Calculated properties

MoSeCl3 (C2/c, no. 15)
functional: r2SCAN+U+rVV10
average spin moment m_s per Mo site including the moments it induces: 2 μB

Pd4SrF12 (Im-3, no. 204)
functional: r2SCAN
remark: With all its spins parallel, the crystal lies 60 meV per spin above this order in r2SCAN, which is far more than in the model. So its spins don't follow the model, and none of these values can be relied on
average spin moment m_s per Pd site including the moments it induces: 1.15 μB